| crystal | system | theory | remark | result |
|---|---|---|---|---|
| C at the Σ19 (116) symmetric tilt grain boundary about [1-10] in bcc W | one solute atom per 0.62 nm² | RPBE | only its sign in r2SCAN was checked against measurements | Δ(2γ_int) per solute atom in the Rice-Wang model, solute at its most stable site on either fracture surface (negative = embrittling) -0.78 eV |
| Ru substituting for Al at the Σ5 (210)[001] symmetric tilt grain boundary in CsCl-type NiAl | one solute atom per 0.73 nm² | DFT (PBEsol) | not checked against measurements | Δ(2γ_int) per solute atom in the Rice-Wang model, solute at its most stable site on either fracture surface (negative = embrittling) 0.77 eV |
| Hf in hcp Ru at the symmetric tilt grain boundary with boundary plane (10-12) and rotation axis [1-210] | one solute atom per 0.69 nm² | DFT (r2SCAN) | only its sign was checked against measurements | Rice-Wang embrittlement energy per solute atom, signed negative for embrittlers and positive for cohesion enhancers, solute not redistributed after cleavage -0.11 eV; change in work of separation per unit area (solute left in its as-cleaved position) -0.03 J m-2 |
| Se at the Σ5 (210)[001] symmetric tilt grain boundary in bcc Mo | one solute atom per 0.89 nm² | RPBE | only its sign in r2SCAN was checked against measurements | Rice-Wang embrittlement energy per solute atom, signed negative for embrittlers and positive for cohesion enhancers, solute not redistributed after cleavage -2.49 eV |
| Mg at the coincidence interface of Cu(001) with TiN(001) | one solute atom per 0.83 nm², matched at 13:9 surface cells, rotated by 33.7°, TiN strained by 1.5% and 1.5% | RPBE | the same calculation in r2SCAN missed its lab check; an idealized interface, with no sites tried inside the TiN | effect of solute on work of separation, per solute atom, Rice-Wang (positive = cohesion-enhancing, negative = embrittling), Cu-side fracture surface carrying the solute 0.23 eV |
| Co at the coherent interface of Rh(111) with Ru(0001) | one solute atom per 0.75 nm², matched at 1:1 surface cells, rotated by 0°, Ru strained by -0.6% and -0.6% | RPBE | the same calculation in r2SCAN missed its lab check; an idealized interface, with no sites tried inside the Ru; the conductor would break within itself first | effect of solute on work of separation, per solute atom, Rice-Wang (positive = cohesion-enhancing, negative = embrittling), Rh-side fracture surface carrying the solute -0.22 eV |
| oxygen at the coincidence-lattice interface of iridium (111) with the nitrogen-terminated (111) face of TiN | one solute atom per 1.02 nm², matched at 16:13 surface cells, rotated by 13.9°, TiN strained by 0.8% and 0.8% | DFT (PBEsol) | the same calculation in r2SCAN missed its lab check; an idealized interface, with no sites tried inside the TiN | effect of solute on work of separation, per solute atom, Rice-Wang (positive = cohesion-enhancing, negative = embrittling), Ir-side fracture surface carrying the solute -2.15 eV |
| Ag segregated to the coincidence interface between Mo(110) and Ti(0001) | one solute atom per 1.05 nm², matched at 15:14 surface cells, rotated by 0.4°, Ti strained by 1.4% and -0.6% | RPBE | the same calculation in r2SCAN missed its lab check; an idealized interface, with no sites tried inside the Ti; the partner has distorted; a lower, rearranged form isn't counted; the host has moments that may be an artifact | effect of solute on work of separation, per solute atom, Rice-Wang (positive = cohesion-enhancing, negative = embrittling), Ti-side fracture surface carrying the solute -1.63 eV |